Computed values

eldfellite-type NaV(SO4)2
functional: r²SCAN+U
phonon cut-off frequency ν_max: 1316 cm-1
⟨ωph⟩: 494 cm-1
Debye temperature θD from the average phonon frequency: 948 K
largest phonon band gap: 170 cm-1
vibrational zero-point energy: 91.9 meV atom⁻¹
cv at 298 K: 0.733 J/(g K)

CaBiO3 (R3)
functional: r2SCAN
phonon cut-off frequency ν_max: 597 cm-1
highest LO phonon frequency at Γ: 594 cm-1
⟨ωph⟩: 286 cm-1
Debye temperature θD from the average phonon frequency: 549 K
largest phonon band gap: 41 cm-1
vibrational zero-point energy: 53.2 meV atom⁻¹

TlBiSe2 (R-3m)
functional: r²SCAN+rVV10
phonon cut-off frequency ν_max: 168 cm-1
highest LO phonon frequency at Γ: 161 cm-1
⟨ωph⟩: 85 cm-1
Debye temperature θD from the average phonon frequency: 163 K
largest phonon band gap: 0 cm-1
vibrational zero-point energy: 15.8 meV atom⁻¹

C10H20CaN2O8S2 (P-1)
functional: r²SCAN+rVV10
phonon cut-off frequency ν_max: 3428 cm-1
highest LO phonon frequency at Γ: 3428 cm-1
⟨ωph⟩: 1136 cm-1
Debye temperature θD from the average phonon frequency: 2179 K
largest phonon band gap: 1341 cm-1
vibrational zero-point energy: 211.2 meV atom⁻¹

RbNbO3 (P4mm)
functional: r2SCAN
phonon cut-off frequency ν_max: 915 cm-1
highest LO phonon frequency at Γ: 914 cm-1
⟨ωph⟩: 316 cm-1
Debye temperature θD from the average phonon frequency: 606 K
largest phonon band gap: 66 cm-1
vibrational zero-point energy: 58.7 meV atom⁻¹

Sr2Zn2O2TeSe (P3m1)
functional: r2SCAN
phonon cut-off frequency ν_max: 594 cm-1
highest LO phonon frequency at Γ: 594 cm-1
⟨ωph⟩: 193 cm-1
Debye temperature θD from the average phonon frequency: 369 K
largest phonon band gap: 139 cm-1
vibrational zero-point energy: 35.8 meV atom⁻¹

cubic antiperovskite Ca3GeO (Pm-3m)
functional: r2SCAN
remark: has imaginary modes; may be too low, without LO-TO splitting
phonon cut-off frequency ν_max: 436 cm-1

GaSbO4 (P2_1/c)
functional: r2SCAN
phonon cut-off frequency ν_max: 806 cm-1
⟨ωph⟩: 406 cm-1
Debye temperature θD from the average phonon frequency: 779 K
largest phonon band gap: 0 cm-1
vibrational zero-point energy: 75.5 meV atom⁻¹
cv at 298 K: 0.421 J/(g K)